Computed values

Crystal  Symmetry  System  Theory  Surface energy per unit area [J/m^2]  experiment
NaLaTi2O6  Cmcm  (010) surface  r2SCAN  1.1  -
monoclinic Lu$_2$Sc$_3$O$_7$ (001) surface  Cm  -  r2SCAN  1.1  -
orthorhombic MgAlSbTe (010) surface  Pmn2$_1$  -  r2SCAN+rVV10  0.4  -
Ti2Al4C5  R-3m  (0001) surface  r2SCAN  1.1  -
cubic LuRh (211) surface  Pm$\bar{3}$m  -  r2SCAN  1.8  -
orthorhombic YHf$_2$WRe$_5$ (401) surface  Cmcm  -  r2SCAN  3.0  -
eta-carbide-type Ti$_3$Cr$_3$O (111) surface  -  no spin  PBEsol  2.5  -
trigonal ScW$_2$Mo (01$\bar{1}$2) surface  P3m1  -  r2SCAN  2.7  -
8H-SiC  P63mc  (21-30) surface  r2SCAN+rVV10  3.6  SiC (hexagonal, P63mc): mean surface energy 3 J/m²
trigonal Fe$_2$Co (10$\bar{1}$2) surface  P$\bar{3}$m1  -  r2SCAN  2.8  -
orthorhombic Mg$_2$AsN$_3$ (100) surface  Cmc2$_1$  -  r2SCAN  1.5  -
orthorhombic Na$_2$CrO$_4$ (100) surface  -  no spin  r2SCAN  0.4  -
orthorhombic LaPt$_4$Hg (010) surface  Cmmm  -  r2SCAN  1.1  -
K4Ba5Pt4Zn4C12  P-3m1  (0001) surface  r2SCAN+rVV10  0.2  -
Bi2ZrO5  Pnma  (011) surface  r2SCAN  0.5  -
rhombohedral LaCu$_3$S$_3$ (10$\bar{1}$1) surface  R$\bar{3}$c  -  r2SCAN+rVV10  0.8  -
cubic BaPdSi (110) surface  P2$_1$3  -  r2SCAN  0.9  -
hexagonal W$_2$N$_3$ (30$\bar{3}$4) surface  P6$_3$/mcm  -  r2SCAN  2.6  -
Zn4In3GaAs4Te4  P1  (20-1) surface  r2SCAN+rVV10  0.6  -
tetragonal Na$_2$PtCuAl$_4$Si$_2$ (001) surface  I4/mmm  -  r2SCAN  0.2  -
monoclinic BaBeGeO$_4$ (11$\bar{1}$) surface  P2$_1$/c  -  r2SCAN  0.9  -
trigonal Hf$_3$C$_2$P$_2$ (0001) surface  P$\bar{3}$m1  -  r2SCAN  0.9  -
tetragonal LaRu$_2$ZnP (001) surface  P4/nmm  -  r2SCAN  1.4  -
Nb10Ge7  P-31m  (11-20) surface  r2SCAN  1.9  -